Calculated properties

Calculations on Ba₄Ag₃Al (space group #25) with r2SCAN yield a position of the reflectivity dip of 440 nm and a reflectivity at the bottom of the spectral dip of 38 %.
With r2SCAN, we obtain for Sc₄AuAsTe₂ (space group #10) a position of the reflectivity dip of 750 nm and a reflectivity at the bottom of the spectral dip of 31 %.
Calculations on Ba₂Pd₃Au (space group #166) with r2SCAN yield a position of the reflectivity dip of 560 nm and a reflectivity at the bottom of the spectral dip of 46 %.
With r2SCAN, we obtain for CaNi₂Sb₂ (space group #12) a position of the reflectivity dip of 450 nm and a reflectivity at the bottom of the spectral dip of 34 %.
With r²SCAN+rVV10, we obtain for Ba₂PtGe (space group #160) a position of the reflectivity dip of 410 nm and a reflectivity at the bottom of the spectral dip of 23 %.
With r2SCAN, we obtain for La₂RuAg (space group #225) a position of the reflectivity dip of 470 nm and a reflectivity at the bottom of the spectral dip of 47 %.
Calculations on La₂GeSi (space group #36) with r2SCAN yield a position of the reflectivity dip of 450 nm and a reflectivity at the bottom of the spectral dip of 42 %.
With r2SCAN, we obtain for CaCrAs₂ (space group #166) a position of the reflectivity dip of 720 nm and a reflectivity at the bottom of the spectral dip of 26 %.
Calculations on SrScMgPt₂ (space group #119) with r2SCAN yield a position of the reflectivity dip of 470 nm and a reflectivity at the bottom of the spectral dip of 37 %.
With r2SCAN, we obtain for Sc3Mg3IrGe2 (space group P-62m) a position of the reflectivity dip of 600 nm and a reflectivity at the bottom of the spectral dip of 39 %.
With r²SCAN+rVV10, we obtain for La₄SiPBr₂ (space group #10) a position of the reflectivity dip of 600 nm and a reflectivity at the bottom of the spectral dip of 22 %.
Calculations on Ti₂Rh₃Ga (space group #164) with r2SCAN yield a position of the reflectivity dip of 650 nm and a reflectivity at the bottom of the spectral dip of 45 %.
With r2SCAN, we obtain for Sc₃Sn₄ (space group #63) a position of the reflectivity dip of 550 nm and a reflectivity at the bottom of the spectral dip of 49 %.
Calculations on Zr₅Ru₆Al (space group #71) with r2SCAN yield a position of the reflectivity dip of 500 nm and a reflectivity at the bottom of the spectral dip of 48 %.
Calculations on ZrPt4Al3 (space group R-3m) with r2SCAN yield a position of the reflectivity dip of 420 nm and a reflectivity at the bottom of the spectral dip of 38 %.
With r2SCAN, we obtain for NiSn (space group #194) a position of the reflectivity dip of 440 nm and a reflectivity at the bottom of the spectral dip of 46 %.
Calculations on ZrRhPd (space group #8) with r2SCAN yield a position of the reflectivity dip of 520 nm and a reflectivity at the bottom of the spectral dip of 50 %.
With r2SCAN, we obtain for Mg3Pd4Si (space group I4/mmm) a position of the reflectivity dip of 460 nm and a reflectivity at the bottom of the spectral dip of 32 %.
With r2SCAN, we obtain for CaPd₂P (space group #63) a position of the reflectivity dip of 400 nm and a reflectivity at the bottom of the spectral dip of 34 %.
Calculations on Sr2IrSnN (space group P4/mmm) with r2SCAN yield a position of the reflectivity dip of 500 nm and a reflectivity at the bottom of the spectral dip of 37 %.
Calculations on Mg2Ni3IrSi4 (space group P-4m2) with r2SCAN yield a position of the reflectivity dip of 630 nm and a reflectivity at the bottom of the spectral dip of 56 %.
Calculations on ThGeS (space group I4/mmm) with r2SCAN yield a position of the reflectivity dip of 470 nm and a reflectivity at the bottom of the spectral dip of 37 %.
With r2SCAN, we obtain for La₃N₂Se (space group #164) a position of the reflectivity dip of 670 nm and a reflectivity at the bottom of the spectral dip of 9 %.
With r²SCAN+rVV10, we obtain for Cs₃Au₂Br₇ (space group #139) a position of the reflectivity dip of 550 nm and a reflectivity at the bottom of the spectral dip of 7 %.
With r2SCAN, we obtain for CaLaCuGe (space group F-43m) a position of the reflectivity dip of 630 nm and a reflectivity at the bottom of the spectral dip of 43 %.
Calculations on Ca₅CdPb₃ (space group #193) with r2SCAN yield a position of the reflectivity dip of 620 nm and a reflectivity at the bottom of the spectral dip of 47 %.
Calculations on Zr₅Ru₄Ir (space group #123) with r2SCAN yield a position of the reflectivity dip of 500 nm and a reflectivity at the bottom of the spectral dip of 46 %.
With r2SCAN, we obtain for Ba₃YZn₄ (space group #123) a position of the reflectivity dip of 540 nm and a reflectivity at the bottom of the spectral dip of 51 %.
With r2SCAN, we obtain for YNiP (space group #187) a position of the reflectivity dip of 420 nm and a reflectivity at the bottom of the spectral dip of 23 %.
Calculations on La₂Pd₆Ga (space group #166) with r2SCAN yield a position of the reflectivity dip of 740 nm and a reflectivity at the bottom of the spectral dip of 46 %.
With r2SCAN, we obtain for Ca₃Y₂ScSe₆ (space group #12) a position of the reflectivity dip of 530 nm and a reflectivity at the bottom of the spectral dip of 6 %.
With r2SCAN, we obtain for AlGe (space group #36) a position of the reflectivity dip of 500 nm and a reflectivity at the bottom of the spectral dip of 42 %.